| Formula | Space group | Case | Functional | Remark | Result | measured |
|---|---|---|---|---|---|---|
| Be2Sn2P3Bi | C2 | - | rVV10 | - | density of states within about 0.2 eV of the Fermi level 0.019 states/eV per atom | - |
| HfTiS3Se | Pm | biaxial ε∥ = +1.5%, (100) plane | HSE06+D3 | - | longest distance from S to its first shell of neighbours 2.531 Å; strain normal to the (100) plane -0.560 % | - |
| Al2SeS | Cm | - | rev-vdW-DF2 | doubtful | mean electron mass 0.72 m_e | - |
| BaSe2Mo2O11 | Cmc2_1 | biaxial ε∥ = +0.75%, (010) plane | optB88-vdW | doubtful | hole mass (harmonic mean over directions) 4.905 m_e | - |
| Os2Fe4GaSn intermetallic | Amm2 | biaxially strained by +2.4% in the (010) plane, cell otherwise fixed | rVV10 | - | net moment 1.2 μB/atom | - |
| Tl2MnF6 | P-3m1 | - | PBEsol+SOC | - | net moment 0.3 μB/atom | - |
| Cs2NaNbOF5 | I4mm | - | PBEsol | - | volume 17 Å³/atom | - |
| YAuTe2 | P-3m1 | - | AM05 | - | energy of formation -0.8 eV/atom | - |
| chalcopyrite zinc silicon arsenide | I-42d | biaxial ε∥ = -1.2%, (110) plane | HSE06 | - | theoretical smallest direct gap 1.687 eV; energy relative to the unstrained cell 3.500 meV/atom; mean in-plane stress, positive in tension -2.018 GPa | unstrained ZnSiAs2 (chalcopyrite, I-42d): smallest direct gap = 2.12 eV (300 K, A transition, pseudodirect material) |
| PdRu intermetallic | P-3m1 | - | SevenNet-l3i5 (machine-learned potential) | - | volume 15 Å³/atom | - |
| Ba3GeSe4 | P4/mmm | - | PBEsol | - | energy of formation -1.5 eV/atom | - |
| Y2Cu2Se (yttrium copper selenide) | P-6m2 | using the Y2Cu2Te cell parameters | r2SCAN | - | density of states within about 0.2 eV of the Fermi level 0.560 states/eV per atom | - |
| Ti4Ru3 intermetallic | R-3 | - | PBEsol | - | lowest optical phonon at the zone centre (negative if imaginary) 164.4 cm⁻¹ | - |
| TeSeO4 | P-1 | - | PBEsol+D3(BJ) | - | theoretical band gap 2.5 eV | - |
| PICl6 | P-421m | at 4 GPa | SevenNet-l3i5+D3(BJ) (machine-learned potential) | - | volume 24 Å³/atom | - |
| Hf4C2AsSe | P-6m2 | -0.75% biaxial strain in the (0001) plane | LDA | - | density of states within about 0.2 eV of the Fermi level 0.319 states/eV per atom | - |
| Co6InO8 (cobalt indium oxide) | Fm-3m | - | r2SCAN | - | density of states within about 0.4 eV of the Fermi level 0.466 states/eV per atom; spin polarisation near the Fermi level -86.64 %; largest spin moment on one atom 1.215 μB | - |
| Ba2PbTeO6 | C2/m | - | r2SCAN | - | volume 16 Å³/atom | - |
| HfTaTeSSe2 | C2/m | +0.8% biaxial strain in the (010) plane | LDA | - | density of states within about 0.4 eV of the Fermi level 0.416 states/eV per atom | - |
| Ir7Sn intermetallic | Fm-3m | - | HSE06 | without LO-TO splitting | top optical phonon 227 cm-1 | - |
| MgZnS2 | P-4m2 | +0.75% biaxial strain in the (001) plane | PBEsol | - | lowest optical phonon at the zone centre (negative if imaginary) 92.25 cm⁻¹; mean electronic relative permittivity 5.023; long-wavelength refractive index (mean over directions) 2.241; birefringence (extraordinary less ordinary index) -0.042 | - |
| InB3N2P2 | Pmm2 | biaxially strained by +3% in the (010) plane, cell otherwise fixed | evGW@r2SCAN | - | theoretical smallest direct gap 0.799 eV; median energy of the optical transitions 2.716 eV | - |
| SnBiO4 (tin bismuth oxide) | I-4m2 | - | optB88-vdW | - | energy of formation -1.3 eV/atom | - |
| Ti2Nb2MoNi intermetallic | P4mm | biaxial ε∥ = -3%, (110) plane | HSE06 | - | theoretical band gap 0.0 eV | - |
| Ba2ZnTeO6 | R-3m | - | PBEsol | - | energy of formation -2.1 eV/atom | - |
| Sc2Ag2Cu2InSn | P-4m2 | - | HSE06 | - | bulk modulus 96 GPa | - |
| RuCo3Si8 (ruthenium cobalt silicide) | Cmmm | under 4 GPa | PBEsol | - | volume 13 Å³/atom | - |
| Cd2Sn2HgTe5 (cadmium tin mercury telluride) | Cm | - | PBEsol | - | volume 28 Å³/atom | - |
| Ca2AgBiSe4 (calcium silver bismuth selenide) | P2/m | - | LDA | - | hole mass (harmonic mean over directions) 0.336 m_e | - |
| RbYbS2 (rubidium ytterbium sulfide) | P6_3/mmc | - | PBEsol+SOC | 4f levels left out | theoretical smallest direct gap 2.881 eV | - |
| Sc6PAs5 | C2/m | - | PET-MAD-S 1.6 (machine-learned potential) | - | lowest optical phonon at the zone centre (negative if imaginary) 118.5 cm⁻¹ | - |
| WNi2 intermetallic | I4/mmm | - | LDA | - | theoretical band gap 0.0 eV | - |